Calculated properties

Within DFT-HSE06, an interstitial H atom neighboring an interstitial H atom in ferroelectric orthorhombic hafnium dioxide (charge +1, spin 1/2, about C1 symmetry, nucleus: Hf with 7 O at 2.05 to 2.22 Å, 4.63 Å from the atom with the most spin) (remark: hardly checked against measurements for such a metal; this charge is never the stable one; the electron may be partly the host's own; the orbital term is left out, and may be large; the isotropic part lacks core polarization) is found to have a principal ¹⁷⁷Hf hyperfine value (smallest in size) of 33.2 MHz, a principal ¹⁷⁷Hf hyperfine value (middle in size) of 34.7 MHz and a principal ¹⁷⁷Hf hyperfine value (largest in size) of 36.8 MHz.